compound	symmetry	case	theory	result	measured
FeV3N4	P-6m2	(0001) surface	DFT-r2SCAN	surface energy 2.2 J/m²	-
CaF2	Fm-3m	-	DFT-HSE06	calculated least direct gap 9.80 eV	smallest direct gap 11.7 eV (fluorite, single crystal, Γ15-Γ1 interband transition, above exciton peak, reflection spectra)
Cu16PdS16Si8Te16Zn7	P2	-	r2SCANh	calculated band gap 0.3 eV	-
CaCd3F12Hg2	Pmm2	(013) facet	r2SCAN+rVV10	surface energy 0.6 J/m²	-
CaMgBe2Te4	I-4	-	r2SCAN+rVV10	density 4.24 g/cm³; energy above competing phases 160 meV/atom; cohesive energy 3.54 eV/atom	-
Li2MgCdTe2Br2	Pmc21	Se on Br's site	the study of a defect (r2SCAN, against HSE06's band edges, with one trapped carrier's self-interaction removed)	defect's formation energy in mid-gap, under the growth that favours it -0.11 eV	-
fluorite-type CoSi2	Fm-3m	-	r2SCAN, for its lowest face	surface energy 1.67 J/m²; work function 5.24 eV	work function 4.4 eV (approximate mid-value of reported values)
BiO7TlY2	P21/c	-	DFT-r2SCAN	density 7.57 g/cm³; energy above competing phases 34 meV/atom; cohesive energy 5.20 eV/atom	-